Computed values

Q: What does PET-MAD (a learned potential) give for aluminum diffusion via O-Si⁴⁺-O around site 76 in amorphous SiO₂ model A (Si-O-Si bond angles of 137° and 158°)?
A: The hop reaction energy (E_FS − E_IS) is 0.707 eV and the activation barrier E_a for the diffusion jump is 1.34 eV.